DFT results

When intact adsorbed tricarbonyl(1,3-cyclohexadiene)ruthenium on amorphous SiO2 with 4.1 OH per nm² (coverage 0.69 per nm²) is calculated with r²SCAN on r²SCAN+rVV10 geometries (remark: one small patch, and a learned potential made the glass; the surface is metastable, as it has a lower form), the ΔE_vac relative to the adsorbate-free surface is -0.22 eV.
We ran r²SCAN on r²SCAN+rVV10 geometries on intact adsorbed BF3 on dimerized Si(100) (2×1) fully covered by OH/H pairs, one per dimer, with the OH groups in line along one side of the row (0.85 nm⁻² coverage) and found that its ΔE_vac relative to the adsorbate-free surface is 0.66 eV.
When the adsorbed product of the step N-H* + HfCl4 → N-HfCl3* + HCl on amorphous Si3N4 with 4.3 NH2 and 4.3 NH per nm² (coverage 0.86 per nm²) is calculated with r²SCAN on r²SCAN+rVV10 geometries (remark: one small patch, and a learned potential made the glass; the surface is metastable, as it has a lower form; the product may have lower forms), the ΔE_vac relative to the adsorbate-free surface is 1.38 eV.
When reacted HfI4 (split into HfI3 (on F) and I (on Hf)) on fluorinated (-111) face of monoclinic-phase HfO2 carrying 18.3 fluorine atoms per square nanometer (0.76 nm⁻² coverage) is calculated with r²SCAN on r²SCAN+rVV10 geometries (remark: the surface is metastable, as it has a lower form; other products may be lower), the ΔE_vac relative to the adsorbate-free surface is 0.38 eV.
We ran r²SCAN on r²SCAN+rVV10 geometries on reacted PCl3 (split into Cl2P (on O) and HCl (with H from the slab, with no bond to the surface)) on hydroxylated α-Al2O3(0001) (15.3 bridging OH/nm²) (0.73 nm⁻² coverage) (remark: other products may be lower) and found that its ΔE_vac relative to the adsorbate-free surface is 1.30 eV.
We ran r²SCAN on r²SCAN+rVV10 geometries on intact adsorbed AlMe2Cl on a-InGaZnO4 (6.9 OH/nm²) (0.86 nm⁻² coverage) (remark: one small patch, and a learned potential made the glass; the surface is metastable, as it has a lower form; a bond of the surface opens) and found that its ΔE_vac relative to the adsorbate-free surface is 0.50 eV.
When reacted GeCl4 (split into Cl3Ge (on Ge) and Cl (on Si)) on Si0.5Ge0.5(100)-(2×1), with one H on each dimer atom (coverage 0.82 per nm²) is calculated with r²SCAN on r²SCAN+rVV10 geometries (remark: one random arrangement of the alloy; other products may be lower), the ΔE_vac relative to the adsorbate-free surface is 0.81 eV.
We ran r²SCAN on r²SCAN+rVV10 geometries on the adsorbed product of the step O-H* + HfCl4 → O-HfCl3* + HCl on hydroxylated monoclinic ZrO2(-111), with 4.5 bridging OH per nm² (coverage 0.75 per nm²) (remark: the product may have lower forms) and found that its ΔE_vac relative to the adsorbate-free surface is 1.00 eV.